We ran r2SCAN+rVV10 on hexafluoroacetylacetone (enol) adsorbed on GaN(0001), with NH2 on three in four of the top Ga atoms and NH3 on the rest (molecularly adsorbed at 0.95 per nm²) (remark: the slab has an unscreened polarization field; at best metastable, as a reacted form is lower in r2SCAN+rVV10) and found that its closest-contact distance between adsorbate O and surface H atoms not bonded to each other is 2.44 Å.